DFT results

compound & space group & functional & result & measured \\
\hline
Ag$_4$CdGe$_2$S$_7$ & No. 9 & r²SCAN & calculated direct band gap deformation potential ∂E$_g$,dir/∂ln V -2.89 eV; incompressibility K 52.3 GPa & - \\
BaBiF6 & R-3m & r²SCAN & net spin moment 0.00 μB/atom & - \\
Ruddlesden–Popper Fe$_2$O$_7$SrTb$_2$ & - & r²SCAN+U & modulus of rigidity 77.1 GPa; Young's modulus 200 GPa; Poisson's ratio (μ) 0.30; D$_{calc}$ 7.05 g/cm³; incompressibility K 165 GPa; universal anisotropy 0.10 & - \\
Ca$_2$O$_6$PuRh & No. 14 & r²SCAN+U & mean Ca Bader volume 11.7 Å³; mean Rh Bader volume 11.8 Å³; mean Pu Bader volume 14.6 Å³; mean O Bader volume 12.8 Å³ & - \\
Pd$_4$SnTiZn$_2$ & No. 123 & r²SCAN & unscreened Drude plasma frequency ħω_p 4.95 eV; lowest principal unscreened plasma frequency 4.86 eV; lowest plasmon energy 12.61 eV; plasmonic quality factor −ε$_1$/ε$_2$ at 633 nm 0.15; solar absorptance α$_s$ (opaque) 41 %; visible transmittance T$_{vis}$ at a film thickness of 10 nm 24 % & - \\
Co$_2$Hf$_3$Rh & No. 123 & r²SCAN & Co atomic magnetic moment μ(Co) 1.52 μ_B; Rh atomic magnetic moment μ(Rh) 0.17 μ_B & - \\
cupric selenate (CuSeO$_4$) & No. 20 & r²SCAN+U & E$_f$ -0.74 eV atom⁻¹ & CuSeO4 (phase not stated): formation enthalpy = -114.36 kcal/mol (298 K) \\
Zr5Ru6Zn & Immm & r²SCAN & resistivity–mean free path product along the worst axis 18.5 ×10⁻¹⁶ Ω m² & - \\
Al$_3$PtSc$_3$Si$_2$ & No. 189 & r²SCAN & wavelength of the reflectance dip 390 nm; reflectivity at the dip wavelength 46 % & - \\
Pb(BF4)Br & C2/m & r²SCAN+rVV10 & splitting of the top two valence bands 0.31 eV & - \\
Mg4AgSn & C2/c & r²SCAN & Ag 4d orbital occupancy per atom 9.9; occupied Ag 4d band center relative to the Fermi level -5.72 eV; Sn 5s orbital occupancy per atom 1.8; occupied Sn 5s band center relative to the Fermi level -7.48 eV; Sn 5p orbital occupancy per atom 4.2; occupied Sn 5p band center relative to the Fermi level -2.65 eV & - \\
Br$_6$In$_5$Tl & No. 12 & HSE & calculated VBM–CBM gap 1.72 eV & - \\
Br$_6$CsNpRb & No. 163 & r²SCAN+rVV10 & CBM effective mass 46.00 m_e & - \\
B$_5$Ca$_3$La$_3$O$_{15}$ & No. 186 & r²SCAN & bulk modulus B 121 GPa & - \\
La$_5$Nb$_2$O$_{12}$ & No. 12 & r²SCAN & La 5d orbital occupancy per atom 1.1; centre of gravity of the occupied La 5d states with respect to the top of the valence band -4.20 eV; La 4f orbital occupancy per atom 0.2; centre of gravity of the occupied La 4f states with respect to the top of the valence band -3.30 eV; Nb 4d orbital occupancy per atom 2.7; centre of gravity of the occupied Nb 4d states with respect to the top of the valence band -5.33 eV & - \\
Na$_3$S$_3$Si & No. 14 & r²SCAN & electron density-of-states effective mass 0.70 m_e; conduction band effective density of states N$_c$ at 300 K 1.5e+19 per cm³; ΔE to next CB 0.22 eV; hole effective mass 1.2 m_e; hole density-of-states effective mass 1.5 m_e; effective density of states at the valence band edge at 300 K 4.6e+19 per cm³ & - \\